With r²SCAN, we obtain for LaNaSiO$_4$ (Pnma) a hole mass (along c) of 2.3 m_e, a hole mass (along b) of 3.0 m_e and a hole mass (along a) of 7.6 m_e.
Calculations on K$_4$AtBr$_3$ (Cmmm) with r2SCAN+rVV10 yield a hole mass (along c) of 0.59 m_e.
With r2SCAN+rVV10, we obtain for C$_{12}$H$_{12}$F$_4$O$_8$Zn (P$\bar{1}$) a hole mass (at 3° from a) of 13 m_e.
Calculations on Fe$_2$NiCl$_8$ (C2/m) with r2SCAN+U+rVV10 yield a hole mass (along b) of 6.3 m_e, a hole mass (at 11° from [10−1]) of 9.6 m_e and a hole mass (at 29° from [101]) of 28 m_e.
With r2SCAN+U, we obtain for CaWP$_2$O$_8$ (C2/m) a hole mass (at 3° from the normal to the bc plane) of 4.8 m_e, a hole mass (along b) of 7.1 m_e and a hole mass (at 3° from c) of 24 m_e.
Calculations on Ti$_2$ZrBa$_3$O$_9$ (P$\bar{3}$m1) with r²SCAN yield a hole mass (in the ab plane) of 2.0 m_e and a hole mass (along c) of 2.1 m_e.
Calculations on Mg$_2$CaN$_2$ (P$\bar{3}$m1) with r²SCAN yield a hole mass (in the ab plane) of 2.0 m_e and a hole mass (along c) of 0.68 m_e.
Calculations on RbTl3Ce2S6 (C2/m) with r2SCAN+rVV10 yield a hole mass (along b) of 2.2 m_e, a hole mass (at 5° from c) of 2.6 m_e and a hole mass (at 5° from the normal to the bc plane) of 11 m_e.
With r2SCAN+rVV10, we obtain for SnSr$_4$Se$_5$ (I4) a hole mass (in the ab plane) of 8.3 m_e and a hole mass (along c) of 0.20 m_e.
With r²SCAN, we obtain for AgRb$_3$O$_3$ (P$\bar{1}$) a hole mass (along [10−1]) of 6.5 m_e, a hole mass (at 8° from b) of 13 m_e and a hole mass (at 23° from [101]) of 47 m_e.
Calculations on PbCs$_4$O$_4$ (P2$_1$/c) with r2SCAN+rVV10 yield a hole mass (at 6° from [10−1]) of 2.2 m_e, a hole mass (at 7° from [101]) of 12 m_e and a hole mass (along b) of 15 m_e.
With r2SCAN+rVV10, we obtain for monoclinic GaTlSe$_2$ a hole mass (at 3° from the normal to the ab plane) of 0.15 m_e, a hole mass (at 3° from a) of 0.58 m_e and a hole mass (along b) of 0.59 m_e.
Calculations on Na$_3$VS$_3$O$_{12}$ (P$\bar{1}$) with r2SCAN+U yield a hole mass (along [111]) of 4.8 m_e.
Calculations on ScTbK$_2$Te$_4$ (P2/m) with r2SCAN+rVV10 yield a hole mass (along a) of 0.33 m_e, a hole mass (along b) of 0.34 m_e and a hole mass (normal to the ab plane) of 2.4 m_e.
Calculations on NaRb$_3$Cs$_4$Cl$_8$ (R$\bar{3}$m) with r2SCAN+rVV10 yield a hole mass (in the ab plane) of 5.5 m_e and a hole mass (along c) of 5.6 m_e.
Calculations on VCa$_6$O$_8$ (I4/mmm) with r2SCAN+U yield a hole mass (in the ab plane) of 5.4 m_e and a hole mass (along c) of 2.8 m_e.